Calculated properties

crystal  symmetry  system  theory  remark  result
clean InAs(110)  -  C atom (in C2H6N; bonded to 3 H and N; one of 2 alike) of the adsorbed product of the step SiMe3(NMe2) → SiMe3* + NMe2*, adsorbed at a surface density of 0.64 × 10¹⁴ per cm²  HSE06 ΔSCF on r2SCAN+rVV10 geometries  not checked against measurements; the product may have lower forms  binding-energy offset of the C 1s XPS peak from that of C bonded to 3 H and one N in gas-phase N-(trimethylsilyl)dimethylamine -1.72 eV
a Ge dangling bond (backed by three Ge) near the interface of GeO2 on Ge(110)  -  0.8 Å into the Ge from interface 2, total charge 0, reaction: Ge• + H2 → Ge-H + H  LC-ωPBE + transition-state theory with a kT/h prefactor  one path at one site in one model; the released atom ends up bonded, not free; not checked against measurements  log10 of the ZPE-corrected forward rate constant in s⁻¹ at 125 °C 0.1; log10 of the ZPE-corrected forward rate constant in s⁻¹ at 400 °C 5.6; common logarithm of the zero-point-corrected back-reaction rate in s⁻¹ at 125 °C 3.1; common logarithm of the zero-point-corrected back-reaction rate in s⁻¹ at 400 °C 7.3
cubic aluminium arsenide  -  Be replacing Al (Be_Al), charge -1, atom: Al with 4 As at 2.45 to 2.48 Å, 4.0 Å from the defect  HSE06 ΔSCF on r2SCAN geometries  such values missed their lab check, which had only other elements; one k-point can split like atoms by about 0.3 eV  binding-energy shift of the Al 2p photoemission peak from its position in the defect-free material -0.35 eV
O vacancy near the interface of a ZrO2 and SiO2 bilayer on Si(001), ZrO2 outermost  -  0.1 Å inside a-SiO2, from interface 3, the second interface of SiO2 with ZrO2, at a 3-fold Zr-coordinated site  HISS  one site in one model; shallow levels aren't counted  charge state of lowest formation energy with E_F at the silicon valence band edge 1 e; stable charge q with the Fermi energy at the bottom of the Si conduction band 0.00 e
Ru (elemental ruthenium)  #194  K impurity  r²SCAN  this method missed its lab check on differences between solutes  equilibrium vacancy-mechanism diffusion activation energy Q, measured from its lowest-energy site 3.90 eV
amorphous In-Ga-Zn oxide (In:Ga:Zn = 4:1:1)  -  O atom (bonded to 2 In and 2 Ga at 1.84 to 2.50 Å), defect-free, quenched sample 6  HSE06 on r2SCAN geometries  such values missed their lab check; a learned potential made the glass; the sign means little, as η is near 1  ¹⁷O quadrupolar coupling constant C_Q 3.64 MHz
non-crystalline In-Ga oxide of metal composition In:Ga = 1:5  -  Ga atom (bonded to 5 O; 3.40 Å from the defect) at an O vacancy holding one H (charge +1; as H on metal; the missing O was bonded to 3 Ga; nearest metals Ga at 1.9 Å, Ga at 2.2 Å, Ga at 2.5 Å, Ga at 3.4 Å and Ga at 3.4 Å)  r²SCAN  such values missed their lab check; a learned potential made the glass; includes a lasting rearrangement of the glass  nuclear quadrupole coupling constant C_Q of ⁷¹Ga 11.7 MHz; η_Q 0.26
Ru(0001)/w-Al0.67Sc0.33N(0001)/Ru(0001) junction in short circuit  -  8 cation planes thick, ordered alloy with zigzag chains of the rarer cation, hcp Ru strained to fit the film, abrupt single-domain model, with 2/3 N added for each outermost cation at its top interface  r2SCAN+rVV10  not checked against measurements; such voltages were far off in lab checks, mostly with the wrong sign  V_bi at D = 0 (top electron barrier minus bottom) 0.75 V
hydroxylated monoclinic ZrO2(001) (bridging OH density 7.5 nm⁻²)  -  band of the antisymmetric Zr-O stretch of O bonded to Hf and two Zr (mixed with the skeletal bend at Hf bonded to three Cl and three O; one mode per cell) at the reacting site after the step O-H* + HfCl4 → O-HfCl3* + HCl, A_cell = 1.1 nm²  r2SCAN+rVV10  the product may have lower forms  mean length of the bonds involved in the stretch 2.054 Å; longitudinal interatomic force constant (Cartesian IFC) of the bond 8.7 eV/Å²
the reaction CHCHCCHCH2CHC* + O* → CCHCH2CHCCHC* + OH* on Pt(111)  -  -  r2SCAN+rVV10//rev-vdW-DF2  not checked against measurements  reaction energy relative to isolated adsorbed species, without coadsorbate interactions 0.22 eV
amorphous oxide with a metal composition of In:Ga:Zn = 5:1:6  -  O atom (of a hydroxyl; neighbours In at 2.19 Å (which has 5 O), In at 2.19 Å (6 O), In at 2.25 Å (5 O); H at 0.969 Å; 0.97 Å from the defect) at interstitial H (charge +1; as a hydroxyl; nearest metals In at 2.5 Å, In at 2.6 Å, In at 2.7 Å, Ga at 2.7 Å and Zn at 3.0 Å), smeared by 1 eV, energy axis anchored to the peak position measured for ZnO  r2SCAN with a full core hole  such values missed their lab check; a learned potential made the glass  rising-edge energy at 0.25 Mb in the O K-edge absorption spectrum 533.78 eV; normalized first moment of the O K-edge XAS spectrum over 528–548 eV 539.25 eV; position of the 1st of 3 absorption peaks at the O K edge 535.3 eV; photon energy of O K-edge absorption peak 2 of 3 539.9 eV; O K-edge XAS peak energy E_peak (3rd of 3) 542.1 eV
initially bare W(110), then modified (added Cl: 4.7 per nm²)  -  recoil ejection of W from the surface, kick along the outward normal to the W atom, which has 10 W-W and 2 W-Cl bonds to the surface and lies 1.83 Å below the highest atom, 0.85 nm² cell at 0 K  r2SCAN molecular dynamics  this method missed its lab check on differences between elements' cohesive energies; the free atom's calculated spin isn't the real one's; it probably has to squeeze past another atom; from the kinematics of one elastic head-on hit from behind, so not a sputtering threshold  minimum He ion energy needed to transfer the threshold recoil energy 155 eV; minimum Ne ion energy needed to transfer the threshold recoil energy 36.4 eV; minimum Ar ion energy needed to transfer the threshold recoil energy 22.1 eV; minimum Kr ion energy needed to transfer the threshold recoil energy 15.1 eV; minimum Xe ion energy needed to transfer the threshold recoil energy 13.3 eV; minimum electron kinetic energy needed to reach the recoil threshold 660 keV
AlF2 on Rh(100)  -  -  rev-vdW-DF2  -  minimum adsorbate–surface Al–Rh distance 2.56 Å; minimum adsorbate–surface F–Rh distance 2.36 Å; longest aluminum-fluorine bond length in the adsorbate 1.73 Å
charge-compensated La/Ce co-doped polar orthorhombic Hf0.5Zr0.5O2 (Pca2_1) with La on 6.25% and Ce on 3.12% of cation sites and vacancies on 1.56% of O sites  -  zero pressure, single Zr15Hf14La2CeO63 SQS realization, uniform (no nucleation or domain walls) switching through the tetragonal phase  GGA-PBEsol  not checked against measurements; the tetragonal structure is distorted  polarisation switching barrier 43.4 meV per formula unit; energy of the switched state relative to the initial state, with the dopant sites unchanged 30.5 meV per formula unit; spontaneous polarisation along c, taken as half the switched charge 45.5 μC/cm²
bare (001) surface of monoclinic HfO2  -  surface Hf atom (bonded to 5 O, and to Cl of the adsorbate; 0.9 Å below the adsorbate-free surface's top heavy atom; one of 2 alike) beside intact adsorbed AlCl3, adsorbed at a surface density of 0.95 × 10¹⁴ per cm²  PBEsol ΔSCF on r2SCAN+rVV10 geometries  its lab check passed, but had no case like this; the surface is metastable, as it has a lower form; at best metastable, as a reacted form is lower; less sure for a transition metal in a compound  Hf 4f7/2 CLS relative to the substrate component 0.15 eV
SiH(SiH3)2-H + HO2⁻ reaction (aqueous Si-H oxidation, cluster model of Si)  -  etchant conc. 1 M, multistep oxidation, 0 extra explicit H2O  r2SCAN-D4/SMD//B3LYP-D4  this method missed its lab check; with so few waters the separated reactants lie too high, so the etchant seems too reactive  complexation free energy at 25 °C (reactant complex minus separated reactants) 22.5 kJ mol⁻¹; ΔG(INT) vs. separated reactants (adduct, 25 °C) -17.0 kJ mol⁻¹; free energy of the second transition state (formation of the H-O bond with cleavage of the Si-H and O-O bonds) with respect to the isolated reactants at 25 °C -0.8 kJ mol⁻¹; Gibbs free energy of the product complex relative to the separated reactants at 25 °C -431.2 kJ mol⁻¹